Calculated properties

Calculations on neutral Al on the As site (site 5 of 6) in Al7As6P [R3m] (42-atom cell) with DFT-PBEsol yield a net spin magnetic moment per cell of 0.023 μ_B and a largest on-site spin moment of 0.002 μ_B.

With DFT-r2SCAN, we obtain for B2 NiAl [Pm-3m] a lattice constant a of 2.863 Å. Experiment gives it a = 2.88 Å (CsCl type, 298 K).

With SevenNet-0 (machine-learned potential), we obtain for Rh at the Ir position in Ag3Co3CuIr [P-4m2] (1 in 4) (remark: doubtful: it relaxed to a cell whose proportions differ from the given one's by over 8%) a ΔE_sub of -0.53 eV.

With DFT (LDA), we obtain for Br10Cl2CsIr2Rb3 [Pmm2] (remark: doubtful: the smearing may have much effect on the result) a largest on-site spin moment of 0.001 μ_B.